| formula | symmetry | system | functional | remark | result | observed |
|---|---|---|---|---|---|---|
| Ta2CuCS2 | No. 156 | - | LAK | - | density of states within about 0.2 eV of the Fermi level 0.208 states/eV per atom | - |
| Ti3Sn | No. 194 | in the Hf3Sn lattice | HSE06 hybrid DFT | - | density of states within about 0.2 eV of the Fermi level 0.981 states/eV per atom | - |
| Co4PtAl3 | No. 99 | - | r2SCAN meta-GGA | - | density of states within about 0.2 eV of the Fermi level 0.517 states/eV per atom; spin polarisation near the Fermi level -40.49 %; largest spin moment on one atom 2.063 μB | - |
| HfMoSe4 | No. 8 | - | r2SCAN+SOC | - | density of states within about 0.2 eV of the Fermi level 0.529 states/eV per atom | - |
| HfTiN | No. 129 | - | r2SCAN+rVV10 | - | density of states within about 0.2 eV of the Fermi level 0.475 states/eV per atom | - |
| fcc Zr | - | - | HSE06 hybrid DFT | - | density of states within about 0.2 eV of the Fermi level 1.177 states/eV per atom; mean Fermi velocity 5.529 10⁵ m/s; shear modulus (Hill average) 41.66 GPa; Young's modulus (Hill average) 108.2 GPa; Poisson's ratio (Hill average) 0.298; longitudinal speed of sound in a polycrystal 4.729 km/s | Zr (P63/mmc): shear modulus = 36 GPa (polycrystal, 298 K, arc-melted sponge Zr, dynamic), Young's modulus = 96.5 GPa (298 K); Zr (alpha, hcp, P63/mmc): Poisson's ratio = 0.34; Zr (hexagonal, P63/mmc): longitudinal speed of sound = 4650 m/s (298 K) |
| Au7Ni3 | No. 12 | - | DFT-LDA | - | density of states within about 0.2 eV of the Fermi level 0.876 states/eV per atom | - |
| Sn2InTe4 | No. 10 | - | GGA-PBEsol | - | density of states within about 0.2 eV of the Fermi level 0.366 states/eV per atom; shear modulus (Hill average) 19.01 GPa; Young's modulus (Hill average) 48.38 GPa; Poisson's ratio (Hill average) 0.272; longitudinal speed of sound in a polycrystal 3.071 km/s; transverse speed of sound in a polycrystal 1.718 km/s | - |
| Ta3W3Ti2 | Immm | - | r2SCAN+rVV10 | - | density of states within about 0.2 eV of the Fermi level 0.996 states/eV per atom | - |
| TaPt4Al5 | No. 123 | - | r2SCAN-L | - | density of states within about 0.2 eV of the Fermi level 0.403 states/eV per atom | - |
| LiPtSn | No. 216 | - | r2SCAN+rVV10 | - | density of states within about 0.2 eV of the Fermi level 0.435 states/eV per atom; mean Fermi velocity 8.967 10⁵ m/s | - |
| Cu4In2Sn | R-3m | - | vdW-DF-cx | doubtful | density of states within about 0.2 eV of the Fermi level 0.256 states/eV per atom | - |